DFT results

According to r²SCAN, a P(i) center in TiSi2 in Cmcm (lowest-energy P defect, P replaces Si by kick-out, CN = 2 Si + 6 Ti, off-lattice displacement of host Si) has a P vibrational energy ħω (lowest of three modes, frozen host lattice) of 32 meV, an intermediate ħω of the three localized P modes in a rigid host lattice of 35 meV and a vibrational quantum hν of P in a rigid host (stiffest of three modes) of 40 meV. According to r²SCAN, P at a vacancy trap on the Ni sublattice of AlNi3 in Pm-3m (8 Ni and 4 Al around the phosphorus atom) (remark: run without spin, though r2SCAN would give the crystal moments) has a P vibrational energy ħω (lowest of three modes, frozen host lattice) of 27 meV, an intermediate ħω of the three localized P modes in a rigid host lattice of 32 meV and a vibrational quantum hν of P in a rigid host (stiffest of three modes) of 32 meV. According to r²SCAN, migration of the P interstitial in ZrSi2 in Cmcm (P substitutional on a Si site by kick-out in the ground state, highest saddle of [100] migration, P coordinated by 5 Si + 2 Zr) has a lower P vibrational frequency ħω normal to the jump path in a rigid host lattice of 33 meV and an energy ħω of the higher of the two P modes transverse to the diffusion path (frozen lattice) of 38 meV.